Simulation summary

Q: What does r2SCAN+rVV10 give for a loss peak (mostly the antisymmetric deformation of CH3 bonded to Si) in the infrared difference spectrum (after less before, reacting groups only, field normal to the surface, 20 cm-1 line width) of the step O-SiMe3* + GaMe3 → O-GaMe2* + SiMe4 (earlier: SiMe3(NMe2) binds at O-H and loses NMe2 as HNMe2) on α-cristobalite SiO2(101) with 4.9 single silanols per nm² (1.6 nm² cell) (remark: not checked against measurements; the product may have lower forms)?
A: The loss of infrared intensity per cell, expressed as that of a single line of equal height is 6.1 km/mol.